DFT results

1. F/a-SiO2 at 4.1 F atoms nm⁻², C atom (in CH3; bonded to 3 H, and to Si of the surface) of reacted AlMe2Cl (split into CH3AlCl (on O) and CH3 (on Si)), coverage 0.69 per nm²: r2SCAN ΔSCF on r2SCAN+rVV10 geometries (remark: not checked against measurements; one small patch, and a learned potential made the glass; the surface is metastable, as it has a lower form; other products may be lower) chemical shift of the carbon 1s binding energy relative to carbon bound to 3 H and Al in vapour-phase dimethylaluminium chloride 0.62 eV, initial-state part of the C 1s shift (relative to C bonded to 3 H and Al in gaseous AlMe2Cl) 1.08 eV, final-state (screening) part of the C 1s shift (relative to C bonded to 3 H and Al in gaseous AlMe2Cl) -0.46 eV